Simulation summary

compound; space group; case; functional; result
Mo3Ir; Pm-3n; (110) surface; r2SCAN; surface energy per unit area 3.05 J/m2
BeGa2Se4(103) surface; I-4; -; r²SCAN+rVV10; surface energy per unit area 0.70 J/m2
CaLu2Te4; R-3m; element: Te; r²SCAN+rVV10; energy to create one tellurium vacancy on a crystal facet 3.95 eV
Ge2PbS14Y6; P3; -; HSE06; "calculated minimum direct band gap 2.27 eV; bandgap calculated with spin–orbit coupling (SOC) 2.07 eV"
Co2Nb10Pt3; Pnnm; neutral vacant Nb site; r2SCAN; change in net magnetic moment per vacancy 0.32 μ_B
La2O6U; C2/m; -; r2SCAN; "modulus of elasticity in shear 61 GPa; tensile modulus 160 GPa"
Hg6Se8Si; P-42m; -; r²SCAN+rVV10; "modulus of elasticity in shear 13 GPa; tensile modulus 36 GPa"
BBe2LiS4; Pmn2_1; -; HSE06; calculated band gap Eg 4.21 eV
Heusler AlNi2Ta; -; -; r2SCAN; average volume per atom 13.0 A^3/atom
Ba3Hf2KO10Ta; P4/mmm; -; r2SCAN; net magnetization 0.00 μB/atom
BaInI3; Pnma; -; r2SCAN; formation enthalpy -1.46 eV atom⁻¹
Bi2GaO6Tl; Pcc2; -; HSE06; "calculated minimum direct band gap 2.19 eV; bandgap calculated with spin–orbit coupling (SOC) 2.11 eV"
CaO3S; P6_3; -; r2SCAN; net magnetization 0.00 μB/atom
AuBBaK2O3; P6_3/mmc; -; HSE06; calculated band gap Eg 2.99 eV
CuGaP4Si2; Pc; -; r2SCAN; average volume per atom 18.4 A^3/atom
BiSe2; C2/m; -; vdW-DF3-opt2; net magnetization 0.00 μB/atom